formula & space group & system & theory & remark & result \\
\hline
Pb3 S4 Se1 Sn2 & I4mm & (100) surface, 8.3 Å thick film & r2SCAN & doubtful: the cells may differ in a second way, such as a distortion that only some of them made, so their differences needn't come from the stated change & electron affinity 3.30 eV \\
Co3CuAl3 & R3m & Hg substituting for Al (next to 6 Al and 6 Co), 8.33% Hg & r2SCAN & - & density of states within about 0.4 eV of the Fermi level 0.575 states/eV per atom; spin polarisation near the Fermi level -45.18 %; largest spin moment on one atom 1.960 μB \\
Ca2 Ge3 Ir4 Zn1 & P4̄m2 & neutral Ge-on-Ir antisite defect (site 2 of 3), 30-atom supercell, referenced to the pure elements & HSE06 & doubtful: it includes the strain energy of another functional's geometry & formation energy 2.52 eV \\
TlCuBiCl6 & C2 & (100) surface, 13.8 Å film & r2SCAN+rVV10 & - & electron affinity 6.14 eV \\
Pt1 Sr1 Zn1 & P4/nmm & (100) surface, 6.5 Å thick film & HSE06 & doubtful: it includes the strain energy of another functional's geometry & surface energy 0.80 J/m² \\
SnPtS3Se & Cm & neutral Sn-on-Pt antisite, 36-atom cell, from the pure elements & PET-OMAD-S+D3(BJ) (machine-learned potential) & doubtful: it relaxed to a cell whose proportions differ from the given one's by over 8% & formation energy -0.18 eV \\
GaNbO₄ (gallium niobate) & I4̄ & Ga-site Ge, sublattice concentration 1/4 & MGGAC & - & net spin moment of the cell 1.002 μB; largest spin moment on one atom 0.282 μB \\
In1 Li2 Sb1 Se4 & I4̄m2 & - & PBEsol & - & density of states within about 0.4 eV of the Fermi level 0.153 states/eV per atom; highest zone-centre vibration of the computed cell 215.1 cm⁻¹; shear modulus (Hill average) 30.54 GPa; Young's modulus (Hill average) 75.39 GPa; Poisson's ratio (Hill average) 0.234; longitudinal speed of sound in a polycrystal 4.091 km/s \\
Fe8 Sn1 & I4/mmm & (001) surface, 3.6 Å thick film & PBEsol+DMFT & - & largest lasting moment of a d shell in the paramagnet 2.411 μB; largest instantaneous moment of a d shell 2.684 μB \\
F2 O6 P2 Te1 & P3̄ & two-dimensional structure, 1 layer thick & r2SCAN+rVV10 & - & ionization energy 7.54 eV \\
N3 V4 & Fmmm & - & PBEsol & - & density of states within about 0.4 eV of the Fermi level 0.658 states/eV per atom \\
Cd5 Hg1 Se6 & P31m & Cd-site Au (site 2 of 2), sublattice concentration 1/15 & r2SCAN & doubtful & net spin moment of the cell 0.379 μB; largest spin moment on one atom 0.081 μB \\
Ba2 Bi1 O6 Sn1 & Fm3̄m & - & PBEsol & - & Poisson's ratio (Hill average) 0.257; longitudinal speed of sound in a polycrystal 5.587 km/s; transverse speed of sound in a polycrystal 3.195 km/s; elastic Debye temperature 425.6 K \\
As3 Ga2 In3 P2 & Imm2 & - & HSE06 & - & theoretical widest gap near the Fermi level 0.945 eV; theoretical gap between filled and empty levels 0.945 eV \\
Dy1 Ni2 P2 & I4/mmm & - & HSE06 & - & magnetic moment 1.00 μB per atom \\
Ce2Ni2Sn & Immm & - & r2SCAN & - & magnetic moment 0.31 μB per atom \\
Cd5 Mn1 Ni1 Zn1 & Amm2 & - & PBEsol+DMFT & - & largest lasting moment of a d shell in the paramagnet 3.179 μB; largest instantaneous moment of a d shell 3.346 μB \\
Rb2 Te5 & C2/m & (001) surface, 10.2 Å thick film & LDA & - & theoretical band gap 0.55 eV \\
Cd1 Hg4 S2 Se3 & Imm2 & neutral Cd-on-Hg antisite defect (site 2 of 4), calculated in a cell of 30 atoms & LC-ωPBE+SOC & - & theoretical widest gap near the Fermi level 4.671 eV; theoretical gap between filled and empty levels 4.671 eV \\
Ca1 Sn2 Sr1 Zn2 & P3m1 & (112̄0) surface, 4.7 Å thick film & HSE06 & - & theoretical smallest direct gap 0.477 eV \\
AuAlS2 & P2/c & (110) surface, 15.7 Å film & r2SCAN+D4 & - & electron affinity 5.10 eV \\
MnFe4PtNi2 & Cm & - & optPBE-vdW & doubtful: it includes the strain energy of another functional's geometry & formation energy 0.02 eV per atom \\
Ge1 Hg1 K2 Se4 & I4̄2m & (100) surface, 15.9 Å thick film & HISS & - & theoretical band gap 2.90 eV \\
Cd2GeSe4 & I-42m & (101) surface, 15.7 Å film & r2SCAN & - & surface energy 0.27 J/m² \\
Ti4Co7Ge6 & Im-3m & W substituting for Ge, 1 in 12 & HSE12s & - & density of states within about 0.4 eV of the Fermi level 0.385 states/eV per atom \\
Mg3 S1 Se2 & Cc & (010) surface, 6.2 Å thick film & TASK & - & ionization energy 6.18 eV \\
Mo5 N8 V3 & P6̄m2 & vanadium-site Ti (site 1 of 2), 16.7% Ti doping & v2-sregTM & doubtful: the cells may be in different spin or electronic states, so their differences needn't come from the stated change & density of states within about 0.4 eV of the Fermi level 0.447 states/eV per atom \\
Ge3 P4 & P4̄3m & neutral P vacancy, 28-atom simulation cell, Ge-rich chemical potentials & PBEsol & - & formation energy 1.55 eV \\
Al1 Ga1 Ni3 Zn2 & C2/m & - & MACE-MPA-0 (machine-learned potential) & - & volume 13.5 Å³ per atom \\
Hf3Zr3NiSb2 & P31m & - & PBEsol+DMFT & - & largest lasting moment of a d shell in the paramagnet 0.034 μB; largest instantaneous moment of a d shell 1.082 μB \\
Al2 Bi1 La1 O6 & R32 & Bi-site Pb, sublattice concentration 1/4 & HSE06 & - & theoretical widest gap near the Fermi level 2.701 eV; theoretical gap between filled and empty levels 0.917 eV; net spin moment of the cell 1 μB; largest spin moment on one atom 0.239 μB \\
Ru1 Zn2 Zr3 & P3̄m1 & (101̄0) surface, 8.0 Å thick film & MACE-MPA-0 (machine-learned potential) & - & surface energy 1.63 J/m² \\